formula; system; theory; remark; log10 of the rate of crossing the barrier in s⁻¹ (from the gas at 1 Torr, per free site, 25 °C); log10 of the rate of crossing the barrier in s⁻¹ (from the gas at 1 Torr, per free site, 250 °C); log10 of the rate of crossing the barrier in s⁻¹ (from the gas at 1 Torr, per free site, 600 °C); log10 of the rate constant of crossing the barrier in s⁻¹ (from the adsorbed state, 25 °C); log10 of the rate constant of crossing the barrier in s⁻¹ (from the adsorbed state, 250 °C); log10 of the rate constant of crossing the barrier in s⁻¹ (from the adsorbed state, 600 °C)
α-cristobalite SiO2(101) with 4.9 single silanols per nm²; "etch step (*O)SiCl3 + HF(g) → *OH + SiCl3F(g) (HF breaking the last Si-O back bond; once the site has reacted with 2 HCl), 1.63 nm² cell"; transition-state theory on HSE06-D3(BJ)//r²SCAN+rVV10 with a ωB97M-V cluster correction; r2SCAN+rVV10 missed its lab check on barriers; -15.9; -8.2; -4.0; -14.9; -3.0; 3.4